Calculated properties

Formula & Case & Theory & Remark & Result \\
\hline
gas-phase reaction Ir(hfac)(CO)$_{2}$ + HCl → IrH(hfac)Cl(CO)$_{2}$ & hfac: hexafluoroacetylacetonate & ωB97X-D3(BJ) & - & S(products) − S(reactants) at 298 K and 1 bar -142.7 J/(mol K); zero-point energy correction to the reaction enthalpy 10.4 kJ mol⁻¹ \\
gas-phase abstraction Rh(MeCp)(chd) + Br → Rh(cyclo[C(CH2)CHCHCHCH])(chd) + HBr & chd: 1,3-cyclohexadiene & ωB97X-D3(BJ) & - & S(products) − S(reactants) at 298 K and 1 bar 25.8 J/(mol K); zero-point energy correction to the reaction enthalpy -20.3 kJ mol⁻¹ \\
gas-phase protolysis Ru(Me-amd)2(CO)2 + CH3CH(CH3)OH → Ru(CH3CH(CH3)O)(Me-amd)(CO)2 + HMe-amd & HMe-amd: N,N'-dimethylacetamidine, Me-amd: N,N'-dimethylacetamidinate & ωB97X-D3(BJ) (ωB97X-V for some structures) & - & S(products) − S(reactants) at 298 K and 1 bar 11.7 J/(mol K); zero-point energy correction to the reaction enthalpy -0.6 kJ mol⁻¹ \\
reaction of ZrHCl$_{3}$ with H$_{2}$ to form ZrH$_{2}$Cl$_{2}$ and HCl in the gas phase & - & ωB97X-D3(BJ) & - & S(products) − S(reactants) at 298 K and 1 bar 28.4 J/(mol K); zero-point energy correction to the reaction enthalpy 3.0 kJ mol⁻¹ \\
homogeneous gas reaction Nb(CH$_{3}$)$_{3}$Cl$_{2}$ + Cl → Nb(CH$_{2}$)(CH$_{3}$)$_{2}$Cl$_{2}$ + HCl (abstraction by Cl) & - & ωB97X-D3(BJ) & a species has a lower, rearranged form & S(products) − S(reactants) at 298 K and 1 bar 35.2 J/(mol K); zero-point energy correction to the reaction enthalpy -16.2 kJ mol⁻¹ \\
the gas-phase silylation InF3 + SiHCl3 → In(SiCl3)F2 + HF & - & ωB97X-D3(BJ) & - & S(products) − S(reactants) at 298 K and 1 bar -10.1 J/(mol K); zero-point energy correction to the reaction enthalpy -1.2 kJ mol⁻¹ \\
the gas-phase abstraction Ni(Me-amd)2 + H → Ni(CH3NC(CH2)NCH3)(Me-amd) + H2 & Me-amd: N,N'-dimethylacetamidinate & ωB97X-D3(BJ) & - & S(products) − S(reactants) at 298 K and 1 bar 28.8 J/(mol K); zero-point energy correction to the reaction enthalpy -10.8 kJ mol⁻¹ \\
gas-phase reaction Hf(N(CH3)2)3Cp + Si(NH2)4 → Hf(N(CH3)2)2(NH2)Cp + Si(NH2)3(N(CH3)2) & second reactant: a molecular model of an amino group; surface modeled: silicon nitride & ωB97X-D3(BJ) & - & S(products) − S(reactants) at 298 K and 1 bar 16.0 J/(mol K); zero-point energy correction to the reaction enthalpy -0.8 kJ mol⁻¹ \\
reaction of Ru(NH$_{2}$)$_{2}$Cl$_{2}$ with NH$_{3}$ to form Ru(NH$_{2}$)$_{3}$Cl and HCl in the gas phase & - & ωB97X-D3(BJ) & - & S(products) − S(reactants) at 298 K and 1 bar -14.9 J/(mol K); zero-point energy correction to the reaction enthalpy -8.7 kJ mol⁻¹ \\
gas-phase oxidative addition NbHCp2 + SiH2Cl2 → NbH(SiH2Cl)Cp2Cl & - & ωB97X-D3(BJ) & an atom bridges the metal and another atom in the product & S(products) − S(reactants) at 298 K and 1 bar -207.2 J/(mol K); zero-point energy correction to the reaction enthalpy 15.8 kJ mol⁻¹ \\
gas-phase reaction MoCl4(NCMe)2 + SiH4 → MoHCl3(NCMe)2 + SiH3Cl & NCMe: acetonitrile & PBE0-D3(BJ) & not checked against measurements & reaction entropy at a temperature of 298 K and a pressure of 1 bar 32 J/(mol K) \\
the gas-phase ligand exchange TiH2F2 + BH3 → TiH3F + BH2F & - & ωB97X-D3(BJ) & - & S(products) − S(reactants) at 298 K and 1 bar 9.0 J/(mol K); zero-point energy correction to the reaction enthalpy -1.6 kJ mol⁻¹ \\
vapor-phase SiHCl insertion into a bond of Ta(CH$_{3}$)$_{3}$Cl$_{2}$ producing Ta(SiHCl$_{2}$)(CH$_{3}$)$_{3}$Cl & - & ωB97X-D3(BJ) & - & S(products) − S(reactants) at 298 K and 1 bar -168.3 J/(mol K); zero-point energy correction to the reaction enthalpy 11.0 kJ mol⁻¹ \\
gas-phase abstraction Rh(MeCp)(chd) + CH3 → Rh(cyclo[CH2CHCHCHCHCH])(MeCp) + CH4 & chd: 1,3-cyclohexadiene & ωB97X-D3(BJ) & - & S(products) − S(reactants) at 298 K and 1 bar 5.5 J/(mol K); zero-point energy correction to the reaction enthalpy 4.2 kJ mol⁻¹ \\
gas-phase reaction SnH3Ph → SnH2 + C6H6 & - & PBE0-D3(BJ) & not checked against measurements & reaction entropy at a temperature of 298 K and a pressure of 1 bar 130 J/(mol K) \\
gas-phase protolysis Ti(N(CH3)2)3Cp + CH3OH → Ti(N(CH3)2)3(CH3O) + CpH & - & ωB97X-D3(BJ) & - & S(products) − S(reactants) at 298 K and 1 bar 47.8 J/(mol K); zero-point energy correction to the reaction enthalpy -7.8 kJ mol⁻¹ \\
the gas-phase addition WOCl4 + HF → W(OH)Cl4F & - & ωB97X-D3(BJ) & - & S(products) − S(reactants) at 298 K and 1 bar -125.2 J/(mol K); zero-point energy correction to the reaction enthalpy 7.0 kJ mol⁻¹ \\
vapor-phase oxidative addition (OA) step Ru(PF$_{3}$)$_{4}$ + H$_{2}$ → RuH$_{2}$(PF$_{3}$)$_{4}$ & - & ωB97X-D3(BJ) & - & S(products) − S(reactants) at 298 K and 1 bar -126.7 J/(mol K); zero-point energy correction to the reaction enthalpy 15.7 kJ mol⁻¹ \\
the gas-phase ligand exchange SiH2(OCH3)2 + BH3 → SiH3OCH3 + BH2OCH3 & - & ωB97X-D3(BJ) & - & S(products) − S(reactants) at 298 K and 1 bar 17.2 J/(mol K); zero-point energy correction to the reaction enthalpy 5.8 kJ mol⁻¹ \\
the gas-phase oxidative addition RhCl3 + PH3 → RhH(PH2)Cl3 & - & ωB97X-D3(BJ) & a ground state's spin is unsure; a species has a lower, rearranged form; the bond is only partly broken in the product & S(products) − S(reactants) at 298 K and 1 bar -145.4 J/(mol K); zero-point energy correction to the reaction enthalpy 5.5 kJ mol⁻¹ \\
gas-phase ligand exchange between TiF$_{4}$ and TiCl$_{4}$ to form TiClF$_{3}$ and TiCl$_{3}$F & - & ωB97X-D3(BJ) & - & S(products) − S(reactants) at 298 K and 1 bar 23.6 J/(mol K); zero-point energy correction to the reaction enthalpy 0.2 kJ mol⁻¹ \\
gas-phase ligand exchange between TiHBr$_{3}$ and SiH$_{4}$ to form TiH$_{2}$Br$_{2}$ and SiH$_{3}$Br & - & ωB97X-D3(BJ) & - & S(products) − S(reactants) at 298 K and 1 bar 23.3 J/(mol K); zero-point energy correction to the reaction enthalpy -2.3 kJ mol⁻¹ \\
gas-phase ligand exchange between TiH$_{3}$I and SiH$_{4}$ to form TiH$_{4}$ and SiH$_{3}$I & - & ωB97X-D3(BJ) & - & S(products) − S(reactants) at 298 K and 1 bar -2.4 J/(mol K); zero-point energy correction to the reaction enthalpy -3.9 kJ mol⁻¹ \\
reaction of Pt(CH$_{3}$)(NH$_{2}$)(CO)$_{2}$ with NH$_{3}$ to form Pt(NH$_{2}$)$_{2}$(CO)$_{2}$ and CH$_{4}$ in the gas phase & - & ωB97X-D3(BJ) & - & S(products) − S(reactants) at 298 K and 1 bar -19.9 J/(mol K); zero-point energy correction to the reaction enthalpy 0.4 kJ mol⁻¹ \\